Simulation summary

cubic BaTiO3 in Pm-3m, +3% biaxial strain in the (110) plane, other dimensions held
functional: HSE06
computed smallest direct gap: 2.861 eV
experiment: unstrained BaTiO3 (Pm-3m): band gap 3.41 eV (thermal gap from high-temperature equilibrium conductivity (above 600 C), conductivity minimum vs PO2)

titanite-type MnSi2O5, collinear AFM, moments changing sign from one (001) plane to the next
functional: PBE0
computed smallest direct gap: 6.050 eV
largest spin moment on one atom: 4.143 μB